When Sc2In2Al3N7 (scandium indium aluminum nitride) (No. 160) (-1% (0001) biaxial strain) is calculated with r2SCAN meta-GGA, the direction-averaged hole mass mh (harmonic mean) is 0.657 m0, the energy relative to the unstrained structure is 3.825 meV atom⁻¹ and the mean in-plane stress σ∥ (positive = tensile) is -5.644 GPa.

We ran PET-OMat-S (machine-learned potential) on Ag9InSn2 intermetallic (No. 187) (+1.2% (11-20) biaxial strain) and found that its volume is 20 Å^3/atom.

We ran PET-MAD-S 1.6 (machine-learned potential) on MgGeSSe (No. 160) and found that its bulk modulus is 62 GPa.

We ran r2SCAN meta-GGA on HfZrN (Cmmm) and found that its volume is 16 Å^3/atom.

When SnZnTe2 (tin zinc telluride) (No. 115) is calculated with DFT (PBEsol) (remark: without LO-TO splitting), the maximum zone-center phonon frequency (no LO-TO splitting) is 160 cm-1.

We ran GFN1-xTB (tight binding) on In4AsN3 (No. 215) and found that its VRH shear modulus G is 15.73 GPa, its Young's modulus (Voigt–Reuss–Hill average) is 43.90 GPa, its elastic tensor component C11 is 92.80 GPa, its elastic tensor component C12 is 58.35 GPa, its elastic tensor component C44 is 14.81 GPa and its Hill-averaged Poisson ratio is 0.395.

We ran revPBE on GaBP2 (No. 156) (+2% uniaxial deformation along [0001]) and found that its volume is 17 Å^3/atom.

We ran PET-OMat-S (machine-learned potential) on Sn2PbSeTe2 (No. 156) and found that its formation energy per atom is -0.4 eV atom⁻¹.

When HfZrGe2O8 (I-4) is calculated with DFT (PBE) (remark: doubtful: it includes the strain energy of another functional's geometry), the formation energy per atom is -2.5 eV atom⁻¹.

We ran DFT (PBE) on Mn3IrN (manganese iridium nitride) (No. 115) (-0.8% uniaxial deformation along [100]) and found that its electronic density of states near the Fermi level (within about 0.4 eV) is 0.642 states/eV per atom, its max. atomic spin moment ms is 2.721 Bohr magnetons, its energy relative to the unstrained structure is 0.790 meV atom⁻¹ and its applied uniaxial stress (σ > 0 for tension) is -2.535 GPa.

When zinc-blende AlP (No. 216) is calculated with DFT (PBE), the volume is 21 Å^3/atom.

When TaNbO5 (tantalum niobium oxide) (No. 31) (-1.5% (001) biaxial strain) is calculated with PET-OMat-S (machine-learned potential), the energy relative to the unstrained structure is 5.065 meV atom⁻¹ and the mean in-plane stress σ∥ (positive = tensile) is -3.894 GPa.